First-principles data

compound	symmetry	observed	method	result
C17H12Mn2O5	Pmn2_1	-	r2SCAN+rVV10 shifted to the HSE06 gap	RI at 589 nm (along a) 2.02; real part of the refractive index for E ∥ b at 589 nm 2.10; refractive index for 589 nm light polarised parallel to the c-axis 2.17
AtLuO	P4/nmm	-	r2SCAN+rVV10 shifted to the HSE06 gap	ordinary index no at 589 nm (E ⊥ c) 2.49; refractive index for 589 nm light polarised parallel to the c-axis 2.27
O8PdRe2	P-3	-	r2SCAN+rVV10 shifted to the HSE06 gap	ordinary index no at 589 nm (E ⊥ c) 2.12; refractive index for 589 nm light polarised parallel to the c-axis 2.09
Th4CmO10	I4/mmm	-	r2SCAN shifted to the HSE06 gap	ordinary index no at 589 nm (E ⊥ c) 2.18; refractive index for 589 nm light polarised parallel to the c-axis 2.24
C5H6N2O2	Ibam	-	r2SCAN+rVV10 shifted to the HSE06 gap	RI at 589 nm (along a) 1.81; real part of the refractive index for E ∥ b at 589 nm 2.03; refractive index for 589 nm light polarised parallel to the c-axis 1.51
Br8Co2PdRb	P-1	-	r2SCAN+U+rVV10 shifted to the HSE06 gap	principal refractive index at 589 nm (axis inclined 30° to c) 2.21; n (λ = 589 nm, E at 46° to a) 2.42; RI at 589 nm (vibration direction 21° from b) 2.66
stannite Cu2SiTe4Zn	I-42m	-	r2SCAN+rVV10 shifted to the HSE06 gap	ordinary index no at 589 nm (E ⊥ c) 3.36; refractive index for 589 nm light polarised parallel to the c-axis 3.87
CuSeSnTe2Y	Cmcm	-	r2SCAN+rVV10 shifted to the HSE06 gap	RI at 589 nm (along a) 5.43; real part of the refractive index for E ∥ b at 589 nm 4.97; refractive index for 589 nm light polarised parallel to the c-axis 5.26
C3BiH9	P-1	-	r2SCAN+rVV10 shifted to the HSE06 gap	principal refractive index at 589 nm (axis inclined 26° to c) 1.85; n (λ = 589 nm, E at 47° to a) 1.89; RI at 589 nm (vibration direction 26° from b) 1.93
post-perovskite MgGeO3	Cmcm	MgGeO3 (phase not stated): refractive index = 1.741 (at 589 nm, least principal value)	r2SCAN shifted to the HSE06 gap	RI at 589 nm (along a) 1.91; real part of the refractive index for E ∥ b at 589 nm 1.87; refractive index for 589 nm light polarised parallel to the c-axis 1.86
neodymium oxytelluride	I4/mmm	-	r2SCAN shifted to the HSE06 gap	ordinary index no at 589 nm (E ⊥ c) 2.75; refractive index for 589 nm light polarised parallel to the c-axis 2.47
N5NpTa2	Cmcm	-	r2SCAN shifted to the HSE06 gap	RI at 589 nm (along a) 3.27; real part of the refractive index for E ∥ b at 589 nm 3.33; refractive index for 589 nm light polarised parallel to the c-axis 3.71
AgLiO4Pu	Imma	-	r2SCAN shifted to the HSE06 gap	RI at 589 nm (along a) 2.54; real part of the refractive index for E ∥ b at 589 nm 3.18; refractive index for 589 nm light polarised parallel to the c-axis 2.62
AmCs3F8	I4/mmm	-	r2SCAN shifted to the HSE06 gap	ordinary index no at 589 nm (E ⊥ c) 1.64; refractive index for 589 nm light polarised parallel to the c-axis 1.66
Sr2Cr2O7	C2/m	-	r2SCAN+U shifted to the HSE06 gap	real part of the refractive index for E ∥ b at 589 nm 2.04; principal refractive index at 589 nm (axis inclined 23° to c) 2.08; n (λ = 589 nm, E at 12° to a) 4.13
Ba(OH)2·H2O	Pmc21	-	r2SCAN+rVV10 shifted to the HSE06 gap	RI at 589 nm (along a) 1.67; real part of the refractive index for E ∥ b at 589 nm 1.64; refractive index for 589 nm light polarised parallel to the c-axis 1.63